Calculated properties

Q: What does r²SCAN+rVV10 give for Hg₃TaW₂S₆ in Amm2, orthorhombic?
A: The bulk modulus is 51 GPa.